DFT results

We ran r2SCAN meta-GGA on orthorhombic Mg$_{8}$TiHg$_{5}$Zn$_{2}$ intermetallic (space group Pmm2, orthorhombic) and found that its largest atom-resolved magnetic moment is 1.05 μ_B, its saturation magnetic polarisation J$_{s}$ is 0.00 T, its absolute spin polarisation at the Fermi level is 0.00 % and its energy of the lowest non-ferromagnetic order relative to the ferromagnetic state is -28 meV per magnetic atom.
We ran r²SCAN+rVV10 on monoclinic Cr$_{2}$ZrTe$_{4}$ (chromium zirconium telluride) (space group C2/m, monoclinic) and found that its largest atom-resolved magnetic moment is 3.52 μ_B, its saturation magnetic polarisation J$_{s}$ is 0.49 T, its absolute spin polarisation at the Fermi level is 67 % and its energy of the lowest non-ferromagnetic order relative to the ferromagnetic state is 34 meV per magnetic atom.